Computed values

bismuth telluride [R3̄m], 2D sheet, 2-layer by PBE+D3(BJ) → calculated minimum direct band gap 0.595 eV; vs measured: bulk Bi2Te3 (R-3m): smallest direct gap 0.18 eV
gallium oxide, film with its surfaces parallel to the (100) planes, ~12 Å thick, outermost Ga replaced by In by GGA-PBEsol → ionization energy 6.76 eV
Se₃SiZn [R3c], (112̄0)-oriented surface, 6.5-Å-thick slab by GGA-PBE (remark: doubtful: the cells may differ in a second way, such as a distortion that only some of them made, so their differences needn't come from the stated change) → surface energy σ -0.01 J m⁻²
Al₃GaP₄ [P4̄3m] by GGA-PBE → volume per atom 20.9 Å^3/atom
Janus SSeSn by LDA (remark: doubtful: it includes the strain energy of another functional's geometry) → heat of formation -0.41 eV atom⁻¹
GeO₈Si₃ [P4̄], gallium incorporated on the silicon sublattice (GaSi) (site 2 of 2), site fraction 1/6 by GGA-PBE → c-axis lattice parameter 7.687 Å, average distance from the dopant site to its 4 nearest neighbors 1.843 Å, volume change per atom 3.024 %
AsFe₂I [P4mm], 2D sheet, 4-layer by PBE+D3(BJ) (remark: doubtful) → vacuum work function 5.13 eV
MgCdZn2O4 [Amm2] by r2SCAN+rVV10 → calculated Eg 1.12 eV
CuPt-ordered GaInSb₂ [R3m], (112̄0)-oriented surface, 6.8-Å-thick slab by r²SCAN → conduction band minimum below the vacuum level 4.51 eV
PtSSe₃Sn [Pm], 2D sheet, 2-layer by PBE+D3(BJ) (remark: doubtful) → ionization energy 5.20 eV
Se₄SnZr [C2/m], 2D sheet, 4-layer by r2SCAN+rVV10 → electronic DOS in a window of about ±0.2 eV centered on the Fermi energy 0.150 states/eV per atom
Ag₃Sn [Pmmn] by revPBE → electronic DOS in a window of about ±0.2 eV centered on the Fermi energy 0.258 states/eV per atom
lithium nitride hydride [I4₁/a], silicon incorporated on the nitrogen sublattice (SiN), site fraction 1/10 by GGA-PBE → total spin magnetic moment of the cell 0.999 μ_B, highest spin moment of any atom 0.189 μ_B
Cd₃S₅Zn₂ [Cm], neutral zinc vacancy (VZn) (site 2 of 2), supercell of 30 atoms by WC (remark: doubtful: the moment doesn't fit the electron count, so bands are partly filled on this k-mesh) → calculated largest gap near EF 1.395 eV, calculated energy gap between occupied and unoccupied states 0.000 eV
ZnHg2S2Se [P3m1] by PET-OMat-S (machine-learned potential) → heat of formation -0.33 eV atom⁻¹
zirconium titanate [Pc] by MACE-MPA-0 (machine-learned potential) → heat of formation -3.34 eV atom⁻¹; vs measured: ZrTiO4 (Pbcn): formation enthalpy -2024.1 kJ/mol (298 K)